{"compound": "Sn2TeSe6", "space_group": "No. 12", "method": "HSE06+D3", "cell parameter a [Å]": 16.84, "cell parameter along the b axis [Å]": 3.848, "cell length c [Å]": 7.826, "crystallographic density Dx [g/cm3]": 5.674, "average nearest-neighbour interatomic distance [Å]": 2.708, "lattice parameter β (conventional cell) [deg]": 104.4}
{"compound": "RbVN2", "space_group": "No. 227", "system": "point defect Nb_V, 12.5% Nb doping", "method": "HSE06", "cell parameter a [Å]": 8.282, "average distance from the dopant site to its 4 nearest neighbors [Å]": 1.900, "ΔV_atom/V_atom [%]": 2.876}
{"compound": "barium orthotitanate (Ba2TiO4)", "space_group": "No. 14", "system": "point defect Er_Ti, on 1 of 4 sublattice sites", "method": "PBEsol", "cell parameter a [Å]": 6.079, "cell parameter along the b axis [Å]": 7.570, "cell length c [Å]": 12.12, "average distance from the dopant site to its 4 nearest neighbors [Å]": 2.071, "ΔV_atom/V_atom [%]": 0.840}
{"compound": "L12 TiAl3", "space_group": "Pm-3m", "method": "r2SCAN", "cell parameter a [Å]": 3.956, "experimental value": "a = 3.972 Å (metastable L1_2, AuCu3 type, made by splat cooling)"}
{"compound": "L12 NbRu3", "system": "point defect Pt_Ru, on 1 of 24 sublattice sites", "method": "r2SCAN", "cell parameter a [Å]": 3.875, "average distance from the dopant site to its 12 nearest neighbors [Å]": 2.762, "ΔV_atom/V_atom [%]": 0.233}
{"compound": "Ta5MoCo4", "space_group": "No. 123", "method": "r2SCAN", "cell parameter a [Å]": 3.176, "cell length c [Å]": 14.43, "crystallographic density Dx [g/cm3]": 14.10, "average nearest-neighbour interatomic distance [Å]": 2.659, "avg. distance from Mo to its 14 NNs [Å]": 2.909}
{"compound": "Hf4BC3", "space_group": "No. 221", "method": "r2SCAN", "cell parameter a [Å]": 4.675}
{"compound": "Cs2CdAsH", "space_group": "No. 11", "method": "r2SCAN", "cell parameter a [Å]": 7.808, "cell parameter along the b axis [Å]": 4.521, "cell length c [Å]": 10.49, "crystallographic density Dx [g/cm3]": 4.322, "average nearest-neighbour interatomic distance [Å]": 2.568, "lattice parameter β (conventional cell) [deg]": 109.6}
{"compound": "Hf5Te4", "space_group": "I4/m", "system": "Br substituting for Te, 1 in 12", "method": "r2SCAN", "cell parameter a [Å]": 10.72, "cell length c [Å]": 3.750, "average distance from the dopant site to its 6 nearest neighbors [Å]": 2.888, "ΔV_atom/V_atom [%]": -0.983}
{"compound": "Na2HfI6", "space_group": "No. 148", "method": "HSE06+D3", "cell parameter a [Å]": 7.683, "cell length c [Å]": 20.66, "crystallographic density Dx [g/cm3]": 4.650, "average nearest-neighbour interatomic distance [Å]": 2.920, "average layer-to-layer distance [Å]": 6.888}
{"compound": "Pd3Ni3Sn2", "space_group": "Pmmm", "method": "r2SCAN", "cell parameter a [Å]": 3.879, "cell parameter along the b axis [Å]": 3.879, "cell length c [Å]": 7.630}
{"compound": "PdGeSe3", "space_group": "No. 12", "system": "point defect I_Se (site 1 of 3), on 1 of 18 sublattice sites", "method": "r2SCAN+rVV10", "cell parameter a [Å]": 14.77, "cell parameter along the b axis [Å]": 3.664, "cell length c [Å]": 9.546, "average distance from the dopant site to its 2 nearest neighbors [Å]": 2.704, "ΔV_atom/V_atom [%]": 1.800}
{"compound": "K3ScTa2O9", "space_group": "P-3m1", "system": "Zr substituting for Ta, 1 in 6", "method": "r2SCAN", "cell parameter a [Å]": 5.763, "cell length c [Å]": 7.068, "average distance from the dopant site to its 6 nearest neighbors [Å]": 2.086, "ΔV_atom/V_atom [%]": 1.567}
{"compound": "CaB2F8", "space_group": "C2/m", "method": "r2SCAN+rVV10", "cell parameter a [Å]": 9.717, "cell parameter along the b axis [Å]": 5.611, "cell length c [Å]": 4.660, "crystallographic density Dx [g/cm3]": 2.793, "average nearest-neighbour interatomic distance [Å]": 1.477, "avg. distance from Ca to its 6 NNs [Å]": 2.257}
{"compound": "Pb5SnS5Te", "space_group": "No. 156", "system": "point defect Bi_Sn, on 1 of 4 sublattice sites", "method": "r2SCAN+rVV10", "cell parameter a [Å]": 4.122, "cell length c [Å]": 22.88, "average distance from the dopant site to its 6 nearest neighbors [Å]": 3.035, "ΔV_atom/V_atom [%]": -0.378}
{"compound": "Ti2TaAlC2", "space_group": "No. 164", "system": "point defect Cd_Al, 12.5% Cd doping", "method": "r2SCAN", "cell parameter a [Å]": 3.085, "cell length c [Å]": 18.81, "average distance from the dopant site to its 12 nearest neighbors [Å]": 3.010, "ΔV_atom/V_atom [%]": 0.845}